First-principles data

cubic CoSi2 [Fm-3m], randomly distributed C interstitials, 12.1 per 100 lattice sites, begun on the site that a DFT search chose, begun with parallel moments, atoms at rest, averaged over directions; r2SCAN + Kubo-Greenwood on PBEsol geometries (remark: not checked against measurements; the interstitials may not be on their most stable site; another site could change it twofold or more; many defects may have changed form on relaxing; some light atoms bonded to each other; not fully relaxed; this functional tends to overestimate metals' moments); residual electrical resistivity of the up-spin subband alone (initial moments taken as spin up): 300 μΩ·cm; residual electrical resistivity of the down-spin subband alone (initial moments taken as spin up): 300 μΩ·cm
CoAl [Pm-3m], randomly placed interstitial C atoms, 11.8 per 100 lattice sites, begun with parallel moments, atoms at rest, averaged over directions; r2SCAN + Kubo-Greenwood on PBEsol geometries (remark: not checked against measurements; a cell changed shape, which a film might not allow; not fully relaxed; this functional tends to overestimate metals' moments); residual electrical resistivity of the up-spin subband alone (initial moments taken as spin up): 280 μΩ·cm; residual electrical resistivity of the down-spin subband alone (initial moments taken as spin up): 440 μΩ·cm
cubic Ni3Al [Pm-3m], randomly distributed O interstitials, defect-to-lattice-site ratio 12.0:100, initial spin moments aligned parallel, no thermal displacements, directional average; PBEsol + Kubo-Greenwood (remark: not checked against measurements; any ferromagnetism of this host is weak, and may not be real); residual electrical resistivity of the up-spin subband alone (initial moments taken as spin up): 340 μΩ·cm; residual electrical resistivity of the down-spin subband alone (initial moments taken as spin up): 250 μΩ·cm
hexagonal Ti5Si3 [P6_3/mcm], randomly distributed Si vacancies, 17% Si-site defects, equivalent to 6.2 in every 100 lattice sites, spins initialized ferromagnetically, lattice vibrations neglected, direction-averaged; LDA + Kubo-Greenwood on PBEsol geometries (remark: may be somewhat high, as the method gives the perfect crystal a resistivity too; the host has few or slow carriers, so it may be off severalfold; relaxed without spin); residual electrical resistivity of the up-spin subband alone (initial moments taken as spin up): 280 μΩ·cm; residual electrical resistivity of the down-spin subband alone (initial moments taken as spin up): 280 μΩ·cm
cubic Mo [Im-3m], random distribution of Cr on the Mo sublattice, defect-to-lattice-site ratio 25.0:100, initial spin moments aligned parallel, no thermal displacements, directional average; PBEsol + Kubo-Greenwood (remark: functionals differ widely on it; from only two cells); residual electrical resistivity of the up-spin subband alone (initial moments taken as spin up): 7.1 μΩ·cm; residual electrical resistivity of the down-spin subband alone (initial moments taken as spin up): 7.0 μΩ·cm